gaseous P(SMe)3, name: tris(methanethiolato)phosphine by binary-encounter-Bethe (BEB) theory on Hartree-Fock orbitals with an ωB97M-V threshold (remark: not checked against measurements) => electron-impact ionisation rate coefficient for Maxwellian electrons at kT = 2 eV 1e-15 m³/s, electron-impact ionisation rate coefficient for Maxwellian electrons at kT = 3 eV 6.9e-15 m³/s, electron-impact ionisation rate coefficient for Maxwellian electrons at kT = 5 eV 3.9e-14 m³/s, electron-impact ionisation rate coefficient for Maxwellian electrons at kT = 10 eV 1.8e-13 m³/s
gaseous Ni(PF3)4, name: tetrakis(trifluorophosphine)nickel by binary-encounter-Bethe (BEB) theory on G0W0 levels//ωB97X-D3(BJ) (remark: not checked against measurements) => electron-impact ionisation rate coefficient for Maxwellian electrons at kT = 2 eV 2.6e-16 m³/s, electron-impact ionisation rate coefficient for Maxwellian electrons at kT = 3 eV 2.2e-15 m³/s, electron-impact ionisation rate coefficient for Maxwellian electrons at kT = 5 eV 1.7e-14 m³/s, electron-impact ionisation rate coefficient for Maxwellian electrons at kT = 10 eV 1.2e-13 m³/s
gaseous CF3OO, name: trifluoromethylperoxyl radical by binary-encounter-Bethe (BEB) theory on G0W0 levels//ωB97X-D3(BJ) (remark: not checked against measurements) => electron-impact ionisation rate coefficient for Maxwellian electrons at kT = 2 eV 2.3e-17 m³/s, electron-impact ionisation rate coefficient for Maxwellian electrons at kT = 3 eV 3.3e-16 m³/s, electron-impact ionisation rate coefficient for Maxwellian electrons at kT = 5 eV 3.6e-15 m³/s, electron-impact ionisation rate coefficient for Maxwellian electrons at kT = 10 eV 2.9e-14 m³/s
gaseous FeCpMe(CO)2, name: dicarbonyl(cyclopentadienyl)(methyl)iron by binary-encounter-Bethe (BEB) theory on G0W0 levels//ωB97X-D3(BJ) (remark: not checked against measurements) => electron-impact ionisation rate coefficient for Maxwellian electrons at kT = 2 eV 7.9e-16 m³/s, electron-impact ionisation rate coefficient for Maxwellian electrons at kT = 3 eV 5.3e-15 m³/s, electron-impact ionisation rate coefficient for Maxwellian electrons at kT = 5 eV 3.1e-14 m³/s, electron-impact ionisation rate coefficient for Maxwellian electrons at kT = 10 eV 1.6e-13 m³/s
gaseous TeO2Br2, name: dibromodioxotellurium by binary-encounter-Bethe (BEB) theory on Hartree-Fock orbitals with an ωB97M-V threshold (remark: not checked against measurements) => electron-impact ionisation rate coefficient for Maxwellian electrons at kT = 2 eV 1.4e-16 m³/s
gaseous RhH(chd), name: (1,3-cyclohexadiene)hydridorhodium by binary-encounter-Bethe (BEB) theory on G0W0 levels//ωB97X-D3(BJ) (remark: not checked against measurements) => electron-impact ionisation rate coefficient for Maxwellian electrons at kT = 2 eV 1.5e-15 m³/s, electron-impact ionisation rate coefficient for Maxwellian electrons at kT = 3 eV 8.8e-15 m³/s, electron-impact ionisation rate coefficient for Maxwellian electrons at kT = 5 eV 4.4e-14 m³/s, electron-impact ionisation rate coefficient for Maxwellian electrons at kT = 10 eV 1.9e-13 m³/s
gaseous GaBr2I, name: dibromoiodogallium by binary-encounter-Bethe (BEB) theory on G0W0 levels//ωB97X-D3(BJ) (remark: not checked against measurements) => electron-impact ionisation rate coefficient for Maxwellian electrons at kT = 2 eV 5.6e-16 m³/s, electron-impact ionisation rate coefficient for Maxwellian electrons at kT = 3 eV 4.7e-15 m³/s, electron-impact ionisation rate coefficient for Maxwellian electrons at kT = 5 eV 2.9e-14 m³/s, electron-impact ionisation rate coefficient for Maxwellian electrons at kT = 10 eV 1.3e-13 m³/s
gaseous IrCp(CO)(OH2), name: aqua(carbonyl)(cyclopentadienyl)iridium by binary-encounter-Bethe (BEB) theory on G0W0 levels//ωB97X-D3(BJ) (remark: not checked against measurements) => electron-impact ionisation rate coefficient for Maxwellian electrons at kT = 2 eV 2.5e-15 m³/s, electron-impact ionisation rate coefficient for Maxwellian electrons at kT = 3 eV 1.2e-14 m³/s, electron-impact ionisation rate coefficient for Maxwellian electrons at kT = 5 eV 5.3e-14 m³/s, electron-impact ionisation rate coefficient for Maxwellian electrons at kT = 10 eV 2.2e-13 m³/s
gaseous WF6(thf), name: hexafluoro(tetrahydrofuran)tungsten by binary-encounter-Bethe (BEB) theory on Hartree-Fock orbitals with an ωB97M-V threshold (remark: not checked against measurements) => electron-impact ionisation rate coefficient for Maxwellian electrons at kT = 2 eV 8.2e-17 m³/s, electron-impact ionisation rate coefficient for Maxwellian electrons at kT = 3 eV 1e-15 m³/s, electron-impact ionisation rate coefficient for Maxwellian electrons at kT = 5 eV 1.1e-14 m³/s, electron-impact ionisation rate coefficient for Maxwellian electrons at kT = 10 eV 8.1e-14 m³/s
gaseous BMe(OH2), name: aqua(methyl)boron by binary-encounter-Bethe (BEB) theory on G0W0 levels//ωB97X-D3(BJ) (remark: not checked against measurements) => electron-impact ionisation rate coefficient for Maxwellian electrons at kT = 2 eV 2.3e-16 m³/s, electron-impact ionisation rate coefficient for Maxwellian electrons at kT = 3 eV 1.7e-15 m³/s, electron-impact ionisation rate coefficient for Maxwellian electrons at kT = 5 eV 1.1e-14 m³/s, electron-impact ionisation rate coefficient for Maxwellian electrons at kT = 10 eV 5.5e-14 m³/s
gaseous AsH2(NHtBu), name: (tert-butylamino)arsine by binary-encounter-Bethe (BEB) theory on G0W0 levels//ωB97X-D3(BJ) (remark: not checked against measurements) => electron-impact ionisation rate coefficient for Maxwellian electrons at kT = 2 eV 5.3e-16 m³/s, electron-impact ionisation rate coefficient for Maxwellian electrons at kT = 3 eV 4.2e-15 m³/s, electron-impact ionisation rate coefficient for Maxwellian electrons at kT = 5 eV 2.7e-14 m³/s, electron-impact ionisation rate coefficient for Maxwellian electrons at kT = 10 eV 1.4e-13 m³/s
gaseous InCl3(NMe3), name: trichloro(trimethylamine)indium by binary-encounter-Bethe (BEB) theory on Hartree-Fock orbitals with an ωB97M-V threshold (remark: not checked against measurements) => electron-impact ionisation rate coefficient for Maxwellian electrons at kT = 2 eV 3.2e-16 m³/s, electron-impact ionisation rate coefficient for Maxwellian electrons at kT = 3 eV 3.3e-15 m³/s
gaseous AuS, name: gold monosulfide by binary-encounter-Bethe (BEB) theory on G0W0 levels//ωB97X-D3(BJ) (remark: not checked against measurements) => electron-impact ionisation rate coefficient for Maxwellian electrons at kT = 2 eV 4.9e-16 m³/s, electron-impact ionisation rate coefficient for Maxwellian electrons at kT = 3 eV 3.5e-15 m³/s, electron-impact ionisation rate coefficient for Maxwellian electrons at kT = 5 eV 1.9e-14 m³/s, electron-impact ionisation rate coefficient for Maxwellian electrons at kT = 10 eV 8.7e-14 m³/s
gaseous AlMe(OSiH3), name: methyl(siloxo)aluminium by binary-encounter-Bethe (BEB) theory on G0W0 levels//ωB97X-D3(BJ) (remark: not checked against measurements) => electron-impact ionisation rate coefficient for Maxwellian electrons at kT = 2 eV 5.1e-16 m³/s, electron-impact ionisation rate coefficient for Maxwellian electrons at kT = 3 eV 3.4e-15 m³/s, electron-impact ionisation rate coefficient for Maxwellian electrons at kT = 5 eV 2e-14 m³/s, electron-impact ionisation rate coefficient for Maxwellian electrons at kT = 10 eV 9.4e-14 m³/s
gaseous SiCl(OMe)3, name: chlorotrimethoxysilane by binary-encounter-Bethe (BEB) theory on G0W0 levels//ωB97X-D3(BJ) (remark: not checked against measurements) => electron-impact ionisation rate coefficient for Maxwellian electrons at kT = 2 eV 2.5e-16 m³/s, electron-impact ionisation rate coefficient for Maxwellian electrons at kT = 3 eV 2.6e-15 m³/s, electron-impact ionisation rate coefficient for Maxwellian electrons at kT = 5 eV 2e-14 m³/s, electron-impact ionisation rate coefficient for Maxwellian electrons at kT = 10 eV 1.2e-13 m³/s
gaseous GaCpMe2, name: (cyclopentadienyl)dimethylgallium by binary-encounter-Bethe (BEB) theory on G0W0 levels//ωB97X-D3(BJ) (remark: not checked against measurements) => electron-impact ionisation rate coefficient for Maxwellian electrons at kT = 2 eV 9e-16 m³/s, electron-impact ionisation rate coefficient for Maxwellian electrons at kT = 3 eV 6e-15 m³/s, electron-impact ionisation rate coefficient for Maxwellian electrons at kT = 5 eV 3.4e-14 m³/s, electron-impact ionisation rate coefficient for Maxwellian electrons at kT = 10 eV 1.6e-13 m³/s